Simulation summary

[LDA] α-PbO2-structured TiO2 with 1 Ti replaced by In and 1 O replaced by Cl in a cell of 8 formula units, stress-free, lowest-energy arrangement identified (remark: the same calculation in r2SCAN+rVV10 missed its lab check; these methods wrongly put other TiO2 phases below rutile; the α-PbO2-type cell's phonons weren't tested): E − E_rutile = 15.1 meV per formula unit
[HSE] oxygen vacancy after H addition in the near-interface region of Al2O3 (amorphous) on In2O3(001) (bixbyite), depth in a-Al2O3 = 0.1 Å, relative to interface 1 (remark: one site in one model; the passivant doesn't stay bonded at the defect): net spin moment, q = +1 = 0.00 μ_B, shortest bond distance from the H atom, to a neighbouring O, charge state +1 = 0.987 Å, q_IAO(H), charge state +1 = 0.38 e
[r²SCAN] polar orthorhombic (Pca21) HfO2 with Mg on 3.12% of the cation sites and compensating vacancies on 1.56% of the O sites, mechanically free, single SQS configuration Hf31MgO63, uniform polarization flip, spacer layers turn polar and polar layers turn into spacers (remark: the same calculation in r2SCAN+rVV10 missed its lab check; another path to the same state is lower; real films switch at far lower fields): Ec (intrinsic, max. path slope, forward) = 18.2 MV/cm, ideal coercive field from the steepest point of the switching energy profile, backward = 15.1 MV/cm
[r2SCAN+rVV10//rev-vdW-DF2] CHNH* → CH* + NH* on Mo(110) (remark: the same calculation in rev-vdW-DF2 missed its lab check): activation energy from the adsorbed reactant = 0.73 eV
[RPBE] Heusler SnNi2Mg (remark: not checked against measurements): ρλ at constant λ = 8.51 ×10⁻¹⁶ Ω m²
[HSE06 ΔSCF] orthorhombic Hf0.5Zr0.5O2(100) on amorphous SiO2, Hf atom (bonded to 6 O at 2.04 to 2.22 Å; 2.2 Å from the defect's centre; 1.5 Å into the orthorhombic Hf0.5Zr0.5O2 from the interface) at an O vacancy (charge +2; 0.4 Å into the orthorhombic Hf0.5Zr0.5O2 from the interface) in a stack (remark: atoms' shifts narrowly missed their lab check; one small model of the interface; the alloy is an ordered stand-in; atoms move off their sites; the frozen core made Hf's shifts 21% too large in test molecules): Hf 4f core-level shift relative to the same atom in the defect-free structure = 1.02 eV
[r2SCAN + SOC + Boltzmann transport with a constant mean free path] Sn2Zn2Ba [P4/nmm], r2SCAN lattice parameters and atomic positions (remark: the same calculation in r2SCAN missed its lab check; may not be converged; so anisotropic that a polycrystal's value can lie far from the mean): ordinary Hall coefficient R0 at 295 K in a weak field parallel to a (negative for electron-like carriers) = 8.31 ×10⁻¹⁰ m³/C, low-field ordinary Hall coeff. (295 K, B ∥ c, n-type negative) = 0.889 ×10⁻¹⁰ m³/C, low-field ordinary Hall constant at 295 K, averaged over field directions (positive if hole-like) = 5.83 ×10⁻¹⁰ m³/C
[DD-RSH-CAM] HfO2 [P42/nmc], Cr on Hf's site (remark: this charge state isn't settled): nearest-neighbour Cr–O distance, charge state -1 = 1.95 Å, off-center displacement of Cr (charge state -1) = 0.35 Å, nearest-neighbour Cr–O distance, charge state -2 = 2.08 Å, off-center displacement of Cr (charge state -2) = 0.21 Å, nearest-neighbour Cr–O distance, charge state -4 = 2.05 Å, off-center displacement of Cr (charge state -4) = 0.30 Å